Calculated properties

Calculations on an ordered monolayer of the carboxylic acid C19H38O2 (R-COOH → RCOO* + H*, R = octadecyl, H* on a surface anion) on clean β-Ga$_2$O$_3$(010) with rev-vdW-DF2 (remark: this kind of calculation missed its lab check) yield a grafting density giving the lowest per-molecule energy (of 1.46, 2.91 and 4.37) of 1.46 molecules/nm². Calculations on an ordered monolayer of the alcohol C8H18O (R-OH → RO* + H*, R = octyl, H* on a surface anion) on unmodified MgO (100) surface with r²SCAN+rVV10 on rev-vdW-DF2 geometries (remark: this kind of calculation missed its lab check; at one density or more, protons moved, so the layer isn't quite the equation's product) yield a grafting density giving the lowest per-molecule energy (of 3.25, 3.79 and 4.55) of 4.55 molecules/nm². Calculations on an ordered monolayer of the phosphonic acid C6H7O3P (R-PO(OH)2 → RPO3H* + ½ H2, R = phenyl) on pristine Re(0001) with BEEF-vdW on rev-vdW-DF2 geometries (remark: this kind of calculation missed its lab check) yield a grafting density giving the lowest per-molecule energy (of 3.81, 4.36 and 5.08) of 3.81 molecules/nm². Calculations on an ordered monolayer of the phosphonic acid C4H11O3P (R-PO(OH)2 → RPO3* + H2, R = butyl) on pristine Pt(111) with r²SCAN+rVV10 on rev-vdW-DF2 geometries (remark: this kind of calculation missed its lab check) yield a grafting density giving the lowest per-molecule energy (of 3.75, 4.28 and 5) of 4.28 molecules/nm². Calculations on an ordered monolayer of the thiol C12H23F3S (R-SH → RS* + H*, R = 12,12,12-trifluorododecyl, H* on a surface anion) on clean (0001) facet of α-phase Al$_2$O$_3$ with r²SCAN+rVV10 on rev-vdW-DF2 geometries (remark: this kind of calculation missed its lab check; at one density or more, protons moved, so the layer isn't quite the equation's product; at one density or more, includes a rearrangement of the surface; at one density or more, a surface atom has sunk, which raises the work function, and another form may be as low) yield a grafting density giving the lowest per-molecule energy (of 2.56, 3.41 and 3.83) of 3.83 molecules/nm². With r²SCAN+rVV10 on rev-vdW-DF2 geometries, we obtain for an ordered monolayer of the phosphonic acid C7H9O3P (R-PO(OH)2 → RPO3H* + ½ H2, R = benzyl) on pristine Co(0001) (remark: this kind of calculation missed its lab check) a grafting density giving the lowest per-molecule energy (of 3.17, 3.81 and 4.76) of 4.76 molecules/nm². Calculations on an ordered monolayer of the alcohol C10H5F17O (R-OH → RO* + H*, R = 1H,1H,2H,2H-perfluorodecyl, H* on a surface anion) on clean monoclinic HfO$_2$(001) with BEEF-vdW on rev-vdW-DF2 geometries (remark: this kind of calculation missed its lab check; at one density or more, the reference surface relaxed to a lower form) yield a grafting density giving the lowest per-molecule energy (of 1.9, 2.53 and 3.79) of 1.90 molecules/nm². With r²SCAN+rVV10 on rev-vdW-DF2 geometries, we obtain for an ordered monolayer of the amine C6H7N (R-NH2 → RNH2*, R = phenyl) on bare RuAl(110) (remark: this kind of calculation missed its lab check; r2SCAN+rVV10's magnetism here may be an artefact; at one density or more, a ring has leant over, and binds through its carbons) a more stable of the coverages 3.19 and 3.99 by energy per molecule of 3.19 molecules/nm². Calculations on an ordered monolayer of the thiol C2H6S (R-SH → RS* + ½ H2, R = ethyl) on bare Al(111) with r²SCAN+rVV10 on rev-vdW-DF2 geometries (remark: this kind of calculation missed its lab check) yield a grafting density giving the lowest per-molecule energy (of 3.63, 4.15 and 4.84) of 3.63 molecules/nm². With optB88-vdW on rev-vdW-DF2 geometries, we obtain for an ordered monolayer of the carboxylic acid C13H23F3O2 (R-COOH → RCOO* + H*, R = 12,12,12-trifluorododecyl, H* on a surface anion) on clean (101) facet of anatase-phase TiO$_2$ (remark: this kind of calculation missed its lab check; at one density or more, protons moved, so the layer isn't quite the equation's product) a grafting density giving the lowest per-molecule energy (of 2.58, 3.45 and 3.88) of 3.45 molecules/nm². Calculations on an ordered monolayer of the carboxylic acid C12H24O3 (R-COOH → RCOO* + ½ H2, R = 11-hydroxyundecyl) on unmodified NiAl (110) surface with r²SCAN+rVV10 on rev-vdW-DF2 geometries (remark: this kind of calculation missed its lab check) yield a more stable of the coverages 3.46 and 4.33 by energy per molecule of 4.33 molecules/nm². Calculations on an ordered monolayer of the phosphonic acid C4H11O3P (R-PO(OH)2 → RPO3H* + ½ H2, R = butyl) on unmodified ZrN (100) surface with BEEF-vdW on rev-vdW-DF2 geometries (remark: this kind of calculation missed its lab check) yield a grafting density giving the lowest per-molecule energy (of 3.18, 3.82 and 4.77) of 3.18 molecules/nm². With rev-vdW-DF2, we obtain for an ordered monolayer of the phosphonic acid C6H2F5O3P (R-PO(OH)2 → RPO3H* + H*, R = pentafluorophenyl, H* on a surface anion) on pristine (10$\bar{1}$0) surface of wurtzite ZnO (remark: this kind of calculation missed its lab check; at one density or more, protons moved, so the layer isn't quite the equation's product) a grafting density giving the lowest per-molecule energy (of 2.39, 2.98 and 3.98) of 2.39 molecules/nm². With optB88-vdW on rev-vdW-DF2 geometries, we obtain for an ordered monolayer of the thiol C8H18S (R-SH → RS* + ½ H2, R = octyl) on unmodified TiC (100) surface (remark: this kind of calculation missed its lab check) a grafting density giving the lowest per-molecule energy (of 3.57, 4.29 and 5.36) of 3.57 molecules/nm². Calculations on an ordered monolayer of the carboxylic acid C9H18O2 (R-COOH → RCOO* + H*, R = octyl, H* on a surface anion) on clean monoclinic ZrO$_2$(001) with rev-vdW-DF2 (remark: this kind of calculation missed its lab check; at one density or more, includes a rearrangement of the surface) yield a more stable of the coverages 2.48 and 3.73 by energy per molecule of 2.48 molecules/nm². Calculations on an ordered monolayer of the alcohol C18H38O (R-OH → RO* + ½ H2, R = octadecyl) on pristine Au(111) with rev-vdW-DF2 (remark: this kind of calculation missed its lab check; without the herringbone reconstruction) yield a grafting density giving the lowest per-molecule energy (of 3.92, 4.58 and 5.49) of 4.58 molecules/nm². Calculations on an ordered monolayer of the carboxylic acid C3H6O2 (R-COOH → RCOO* + ½ H2, R = ethyl) on pristine Ir(111) with optB88-vdW on rev-vdW-DF2 geometries (remark: this kind of calculation missed its lab check) yield a grafting density giving the lowest per-molecule energy (of 3.93, 4.49 and 5.24) of 4.49 molecules/nm². With optB88-vdW on rev-vdW-DF2 geometries, we obtain for an ordered monolayer of the phosphonic acid C11H25O3P (R-PO(OH)2 → RPO3H* + ½ H2, R = undecyl) on pristine Ta(110) (remark: this kind of calculation missed its lab check) a grafting density giving the lowest per-molecule energy (of 3.72, 4.35 and 5.21) of 3.72 molecules/nm². Calculations on an ordered monolayer of the thiol C6H6S (R-SH → RS* + H*, R = phenyl, H* on a surface anion) on uncoated hexagonal La$_2$O$_3$ (0001) with BEEF-vdW on rev-vdW-DF2 geometries (remark: this kind of calculation missed its lab check; at one density or more, includes a rearrangement of the surface) yield a grafting density giving the lowest per-molecule energy (of 2.99, 3.74 and 4.99) of 3.74 molecules/nm². With optB88-vdW on rev-vdW-DF2 geometries, we obtain for an ordered monolayer of the carboxylic acid C12H25NO2 (R-COOH → RCOO* + ½ H2, R = 11-aminoundecyl) on pristine Ru(0001) (remark: this kind of calculation missed its lab check) a grafting density giving the lowest per-molecule energy (of 3.97, 4.54 and 5.29) of 4.54 molecules/nm². With rev-vdW-DF2, we obtain for an ordered monolayer of the aminosilane C22H49NSi (O-H* + R-SiMe2(NMe2) → O-SiMe2R* + HNMe2, R = octadecyl) on Si(111), with one OH on each top Si atom (remark: this kind of calculation missed its lab check) a grafting density giving the lowest per-molecule energy (of 2.23, 2.61 and 3.13) of 2.61 molecules/nm². Calculations on an ordered monolayer of the amine C18H39N (R-NH2 → RNH2*, R = octadecyl) on pristine Ag(111) with optB88-vdW on rev-vdW-DF2 geometries (remark: this kind of calculation missed its lab check; at one density or more, not every molecule is bonded to the surface) yield a grafting density giving the lowest per-molecule energy (of 3.97, 4.63 and 5.56) of 5.56 molecules/nm². With BEEF-vdW on rev-vdW-DF2 geometries, we obtain for an ordered monolayer of the amine C10H6F17N (R-NH2 → RNH2*, R = 1H,1H,2H,2H-perfluorodecyl) on pristine Cu(110) (remark: this kind of calculation missed its lab check) a grafting density giving the lowest per-molecule energy (of 2.79, 3.19 and 3.72) of 3.72 molecules/nm². With r²SCAN+rVV10 on rev-vdW-DF2 geometries, we obtain for an ordered monolayer of the carboxylic acid C13H26O2 (R-COOH → RCOO* + H*, R = dodecyl, H* on a surface anion) on bare tetragonal SrTiO3(001), SrO-ended (remark: this kind of calculation missed its lab check; at one density or more, includes a rearrangement of the surface) a more stable of the coverages 3.3 and 4.95 by energy per molecule of 3.30 molecules/nm².